Computed values

When Ca/Sn co-doped zinc-blende GaN (16.7% Ca and 16.7% Sn, as fractions of cation sites) (fully relaxed, single Ga$_{32}$Ca$_8$Sn$_8$N$_{48}$ SQS) is calculated with DFT (LDA) (remark: not checked against measurements), the a is 4.645 Å.

We ran hybrid DFT (HSE06) on Sn on Si's site next to Zr on Si's site in alpha-quartz SiO2 (P3221) (in its lowest form at each charge) (remark: the supercell may bias an open shell's anisotropy; not checked against measurements) and found that its ΔE$_f$ (q = +1, E$_F$ = E$_{VBM}$) at a hydrostatic volume change ΔV/V$_0$ = -1.5% is 41 meV, its ΔE$_f$ (q = +1, E$_F$ = E$_{VBM}$) at a hydrostatic volume change ΔV/V$_0$ = +1.5% is -26 meV, its change in defect formation energy at -2% biaxial strain in the (001) plane for charge state +1, with the Fermi level at the VBM is 106 meV, its change in defect formation energy at +2% biaxial strain in the (001) plane for charge state +1, with the Fermi level at the VBM is -34 meV, its formation enthalpy change of the defect in charge state +1 with uniaxial loading along [100] to -1% strain, preferred orientation, Fermi energy at the valence-band edge is -29 meV and its formation enthalpy change of the defect in charge state +1 with uniaxial loading along [100] to +1% strain, preferred orientation, Fermi energy at the valence-band edge is -41 meV.